{"compound": "β-Ga2O3", "space_group": "C2/m", "system": "(H_i–V_Ga) defect complex, on the Ga site with 4 O neighbours at a mean 1.84 Å, net spin 2 μB at charge 0 and 1 μB at charge -1, in a metastable form at charge 0", "method": "r²SCAN", "remark": "one charge is never the lowest (negative U); the spin is unsure; such values missed their lab check", "energy of the effective phonon mode at charge 0, 1D configuration coordinate for the 0/-1 transition [meV]": 28, "Franck–Condon shift d_FC in charge state -1, from the geometry of charge state 0 [eV]": 1.05, "Huang–Rhys S of the final charge state -1 after a vertical transition at the geometry of charge state 0": 24, "energy of the effective phonon mode at charge -1, 1D configuration coordinate for the 0/-1 transition [meV]": 37, "FWHM at 0 K of the luminescence from electron capture by a centre of charge 0 [eV]": 0.53}
{"compound": "InGaZnO4", "space_group": "P2/m", "system": "(Sn_In–N_O) defect complex, with its cations ordered, on the In site with 6 O neighbours at a mean 2.19 Å and the O site with 1 Ga + 3 In neighbours at a mean 2.15 Å, net spin 1 μB at charge +1 and 0 μB at charge 0", "method": "r²SCAN", "remark": "the pair isn't bound at some charges; such values missed their lab check", "energy of the effective phonon mode at charge +1, 1D configuration coordinate for the +1/0 transition [meV]": 26, "Franck–Condon shift d_FC in charge state 0, from the geometry of charge state +1 [eV]": 0.88, "Huang–Rhys S of the final charge state 0 after a vertical transition at the geometry of charge state +1": 23, "energy of the effective phonon mode at charge 0, 1D configuration coordinate for the +1/0 transition [meV]": 32, "FWHM at 0 K of the luminescence from electron capture by a centre of charge +1 [eV]": 0.47}
{"compound": "alpha-Al2O3", "space_group": "R-3c", "system": "Mg_Al defect, net spin 2 μB at charge +1 and 1 μB at charge 0", "method": "DD-r2SCAN", "remark": "such values missed their lab check", "energy of the effective phonon mode at charge +1, 1D configuration coordinate for the +1/0 transition [meV]": 54, "Franck–Condon shift d_FC in charge state 0, from the geometry of charge state +1 [eV]": 1.88, "Huang–Rhys S of the final charge state 0 after a vertical transition at the geometry of charge state +1": 28, "energy of the effective phonon mode at charge 0, 1D configuration coordinate for the +1/0 transition [meV]": 61, "FWHM at 0 K of the luminescence from electron capture by a centre of charge +1 [eV]": 0.82}
{"compound": "CaF2", "space_group": "Fm-3m", "system": "Na on Ca's site, net spin 2 μB at charge +1 and 1 μB at charge 0", "method": "HSE06", "remark": "such values missed their lab check", "energy of the effective phonon mode at charge +1, 1D configuration coordinate for the +1/0 transition [meV]": 41, "Franck–Condon shift d_FC in charge state 0, from the geometry of charge state +1 [eV]": 3.02, "Huang–Rhys S of the final charge state 0 after a vertical transition at the geometry of charge state +1": 83, "energy of the effective phonon mode at charge 0, 1D configuration coordinate for the +1/0 transition [meV]": 34}